DFT results

| formula | system | functional | remark | mean Bader charge of La [e] | mean Bader charge of Hf [e] | mean Bader charge of Si [e] | mean Bader charge of O [e] |
|---|---|---|---|---|---|---|---|
| tetragonal (P42/nmc) HfO2 co-doped with La on 12.5% and Si on 6.25% of the cation sites, with compensating vacancies on 3.12% of the O sites | stress-free, one quasi-random Hf26La4Si2O62 cell | r2SCAN+rVV10 | the tetragonal cell is distorted, and is tetragonal only on average | 2.15 | 2.73 | 3.32 | -1.39 |